DFT results

formula & symmetry & case & method & remark & result \\
\hline
BrCs2IO8 & #119 & - & SG4 & - & ω_max(Γ) of the simulation cell 858.0 cm⁻¹ \\
K2Li2HfSe4 & C2/m & - & r2SCAN+D3(BJ)-ATM & - & volume 23.7 Å³ per atom \\
Pb2Se6Te & #12 & - & r2SCAN+rVV10 & - & lowest zone-centre optic mode frequency (negative when imaginary) -117.6 cm⁻¹ \\
YAl3Si2O10 & Pnn2 & - & r2SCAN0 & - & calculated energy band gap 7.55 eV \\
Au2Cd2MgY & #164 & +1.5% biaxial strain in the (0001) plane & LDA+SOC & - & density of states within about 0.2 eV of the Fermi energy 0.495 states/eV per atom \\
Rb3Sc3Se2Te4 & #12 & - & r2SCAN & - & formation energy per atom -1.60 eV/atom \\
Br6CsTlZr & #146 & - & r2SCAN+rVV10 & doubtful & direction-averaged hole mass mh (harmonic mean) 3.158 m_e \\
rutile O2Sn & - & +3.6% shear strain between [001] and [110] & rev-vdW-DF2 & - & E_strained − E_unstrained 4.437 meV per atom; shear stress σs 3.184 GPa \\
TiMo6 & R-3m & - & PET-OMat-S (machine-learned potential) & - & lowest zone-centre optic mode frequency (negative when imaginary) 165.1 cm⁻¹ \\
Hg2MgSnTe4 & #82 & - & MACE-MPA-0 (machine-learned potential) & - & volume 39.4 Å³ per atom \\
AlTi2 & #194 & - & LDA & - & volume 15.7 Å³ per atom \\
Ag2AuMg3Pd6 & #12 & +1.6% biaxial strain in the (001) plane, other dimensions held & r2SCAN+rVV10 & - & calculated energy band gap 0.00 eV \\
Ag2Rb2SeTe & #187 & -3% biaxial strain in the (10-10) plane, other dimensions held & HSE06 & - & calculated minimum direct energy gap 0.684 eV; E_strained − E_unstrained 11.60 meV per atom; mean in-plane stress (negative in compression) -2.025 GPa \\
Au2CuGa3Sn3Zr3 & #2 & - & MACE-MPA-0 (machine-learned potential) & - & VRH shear modulus G 39.05 GPa; Young's modulus (Voigt–Reuss–Hill average) 103.9 GPa; ω_max(Γ) of the simulation cell 194.7 cm⁻¹; energy relative to the composition-weighted average of ZrAuGaSn and ZrCuGaSn in their Pmmm forms 6.485 meV per atom; ν (Hill average) 0.330; polycrystalline longitudinal sound velocity 4.059 km/s \\
NbS2 & #8 & - & optPBE-vdW & - & density of states within about 0.4 eV of the Fermi energy 0.723 states/eV per atom; ω_max(Γ) of the simulation cell 374.0 cm⁻¹ \\
ordered Cs0.5Rb0.5F & #123 & - & r2SCAN & - & formation energy per atom -2.81 eV/atom \\